Pb2TiSnO6 (Pmm2)
functional: r²SCAN
remark: doubtful: it includes the strain energy of another functional's geometry
formation enthalpy: -2.09 eV per atom

PtFeCo3Ni3 (P4mm, no. 99), biaxially strained by -1.5% in the (001) plane, cell otherwise fixed
functional: EAM (force field)
E_strained − E_unstrained: 6.358 meV atom⁻¹
average in-plane stress (σ_xx + σ_yy)/2 (tensile > 0): -6.219 GPa

ordered Cd0.5Zn0.5Cl2, 2D sheet, under an in-plane biaxial strain of +2%
functional: GGA-PBE
calculated minimum vertical band gap: 3.927 eV

rock-salt AgCl (Fm-3m), -1.5% uniaxial strain along [110]
functional: DFT-LDA
conduction-band effective mass: 0.25 m₀
experiment: unstrained AgCl (Fm-3m): electron mass = 0.43 m_e